Formula & Case & Method & Number of surviving N vacancies & Number of surviving Si vacancies & Total number of atoms left in interstitial, off-lattice or antisite positions & Number of atoms that replaced another atom of the same element & Final displacement of the primary knock-on atom [angstrom] \\
\hline
silicon nitride & N PKA, β-Si3N4 structure, off the threefold axes, bonded to 3 Si, 182-atom cell at 0 K, kicked about 3° off [10-10], 74° from pointing at a bonded neighbour, on a line that passes 0.2 Å from the N atom 4.2 Å ahead, one trajectory after a recoil of 20.6 eV & r²SCAN molecular dynamics & 1 & 0.00 & 1 & 1 & 4.1 \\